C3H5N5O6 [P-1] by r²SCAN+rVV10 → N 2p PDOS per atom integrated over occupied states 2.9, band center ε_2p − E_VBM of occupied N states -5.92 eV
ZnIn8Sn2 [C2/m] by r2SCAN meta-GGA → Sn 5s PDOS per atom integrated over occupied states 1.5, barycentre of the filled part of the Sn 5s band referenced to the Fermi energy -6.58 eV, Sn 5p PDOS per atom integrated over occupied states 2.4, barycentre of the filled part of the Sn 5p band referenced to the Fermi energy -3.06 eV